Simulation summary

Q: What does revTPSS give for substitutional bismuth (Bi_W) in bcc W (substitution level 1/32) (remark: doubtful: it includes the strain energy of another functional's geometry)?
A: The substitutional energy is 3.33 eV.

Q: What does PBEsol give for the (001) orthorhombic Sn2Au2CuAg surface [Immm] (20.3 Å thin film)?
A: The E_vac − E_F is 4.60 eV.

Task: estimate the PBEsol result for triclinic SrB2PbS6 [P-1].
Answer: a 6.165 Å, unit-cell edge length b 6.176 Å, unit-cell parameter c 7.939 Å, mass density 3.605 g/cm^3, nearest-neighbor distance averaged over all atoms 2.006 Å and average distance between Pb and its 6 nearest neighbours 2.707 Å

Task: estimate the HSE06 result for the (110) cubic InZnPtZr surface [F-43m] (4.6 Å thin film).
Answer: near-Fermi-level density of states (DOS, window half-width ≈ 0.2 eV) 0.720 states/eV per atom